First-principles data

Formula & Space group & Theory & Result \\
\hline
Li3CaZn8 & P3m1 & DFT (r2SCAN) & number of 3d electrons per zinc atom in filled states 10; band center ε_3d − E$_F$ of occupied Zn states -7.62 eV \\
Sc3Rh2Si2 & Pbcm & DFT (r2SCAN) & number of 3d electrons per scandium atom in filled states 1.7; band center ε_3d − E$_F$ of occupied Sc states -2.21 eV; number of 4d electrons per rhodium atom in filled states 8.4; band center ε_4d − E$_F$ of occupied Rh states -3.25 eV; number of 3p electrons per silicon atom in filled states 3.2; band center ε_3p − E$_F$ of occupied Si states -3.21 eV \\